Calculated properties

Within SCAN, La2GaAlSe6 (C2/m) is found to have an electron effective mass of 0.34 electron masses.
Janus SnSSe (-1% biaxial strain parallel to (0001)) was studied in PBEsol+D3(BJ), where its electron effective mass equals 0.26 electron masses.
half-Heusler TaFeSb (F-43m) was studied in PBE+U, where its electron effective mass equals 0.34 electron masses.
Within DFT (LDA), SnS (tin monosulfide) (Cmcm) (constrained to the SnSe lattice) is found to have an electron effective mass of 0.15 electron masses. Experimentally, unstrained SnS (orthorhombic, Pnma) has an electron mass of 0.45 m_e (density-of-states).
AlN (F-43m) was studied in TPSS, where its electron effective mass equals 0.36 electron masses.
β-silicon carbide (+2.4% strain along [001], no Poisson relaxation) was studied in GFN1-xTB (tight binding), where its electron effective mass equals 0.44 electron masses. When unstrained SiC (zincblende, F-43m) is measured, the electron mass is 0.31 m_e.
Au2BiInO4 (P-3m1) was studied in vdW-DF-cx (remark: doubtful: the gap is so narrow that the bands may be inverted), where its electron effective mass equals 0.43 electron masses.
Within r2SCAN+rVV10, Re2O4Cl5 (P1) ((001) in-plane biaxial strain of +1.5%, no out-of-plane cell relaxation) (remark: doubtful) is found to have an electron effective mass of 4.56 electron masses.
Within DFT (r2SCAN), YSc2Al2N5 (R3m) is found to have an electron effective mass of 0.34 electron masses.
Within DFT (LDA), Sc6InN7 (Immm) (+4.5% shear strain between [100] and [001]) (remark: doubtful: the gap is so narrow that the bands may be inverted) is found to have an electron effective mass of 0.24 electron masses.
Within DFT-PBEsol, BaSrHf2O6 (P4/mmm) is found to have an electron effective mass of 0.46 electron masses.
SnSi3O8 (C2) (uniaxial [010] strain of +3%) was studied in DFT-PBEsol, where its electron effective mass equals 0.77 electron masses.
Within DFT (r2SCAN), GaAs (gallium arsenide) is found to have an electron effective mass of 0.05 electron masses. In experiments on it, the electron mass is 0.066 m_e (cubic (Td), single crystal).
GeC (germanium carbide) (R-3m) (under 3 GPa) was studied in DFT (LDA), where its electron effective mass equals 0.23 electron masses.
Bi4Se3Te3 (Pm) was studied in PBE+D3 (remark: doubtful: the k-points may have missed a band edge, or a crossing of bands), where its electron effective mass equals 0.12 electron masses.
Ga3Al3NAs5 (Pmm2) was studied in optB88-vdW, where its electron effective mass equals 0.20 electron masses.
Cu4ClI3 (Cm) (under 2 GPa) was studied in DFT-PBEsol, where its electron effective mass equals 0.18 electron masses.
Within PBE+D3(BJ), Mg2PI (R3m) is found to have an electron effective mass of 0.19 electron masses.
cobalt blue (CoAl2O4) (uniaxial [110] strain of -3.6%) was studied in DFT (LDA) (remark: doubtful), where its electron effective mass equals 2.23 electron masses.
Within rev-vdW-DF2, K2TaNbO6 (P4/mmm) (under 8 GPa) (remark: doubtful) is found to have an electron effective mass of 0.39 electron masses.
Cd2Zn6S6TeSe (Pm) was studied in DFT-PBEsol, where its electron effective mass equals 0.13 electron masses.
rutile GeO2 (P42/mnm) (-1% biaxial strain in the (001) plane) was studied in DFT-PBEsol, where its electron effective mass equals 0.23 electron masses.
YAlO3 (yttrium orthoaluminate) (R-3c) was studied in DFT-PBE, where its electron effective mass equals 1.04 electron masses.
Sr3O2Se (P-3m1) was studied in AM05, where its electron effective mass equals 0.45 electron masses.
Within GFN1-xTB (tight binding), GeSi2N4 (P2_1/m) (applied [010]–[100] shear of +1.5%) is found to have an electron effective mass of 0.98 electron masses.
La3LuO6 (Cm) was studied in DFT (LDA), where its electron effective mass equals 1.31 electron masses.
BeCd2ZnSe4 (Pm) was studied in DFT-PBE, where its electron effective mass equals 0.11 electron masses.
Within DFT (r2SCAN), YSc2GaN4 (I4/mmm) is found to have an electron effective mass of 0.34 electron masses.
Within PBE+D3(BJ), MoSSe (P63mc) (-0.8% uniaxial strain along [1-100]) (remark: doubtful) is found to have an electron effective mass of 0.53 electron masses.
Within PBE+D3(BJ), SnGe2SiO8 (Pmmm) is found to have an electron effective mass of 0.22 electron masses.
cubic K3Sb (Fm-3m) (at 4 GPa) was studied in DFT (LDA), where its electron effective mass equals 0.17 electron masses.
Within SCAN, a nanosheet of W3S4Se2 is found to have an electron effective mass of 0.31 electron masses.